DFT results

With DFT-r2SCAN, we obtain for CsCl-type LaIn (Pm3̄m, cubic) a volume of 31.0 Å³/atom. Calculations on orthorhombic LiFe₂F₅ (Cmcm, orthorhombic) with r2SCAN+U yield a net moment of 0.00 μB/atom. With DFT-HSE06, we obtain for cubic Cs₂NaSbF₆ (Fm3̄m, cubic) a calculated band gap of 5.48 eV. With DFT-r2SCAN, we obtain for orthorhombic LaSmAl (Pnma, orthorhombic) a density of 5.91 g/cm³, an energy above competing phases of 18 meV/atom and a states at Fermi level of 0.97 per eV per atom.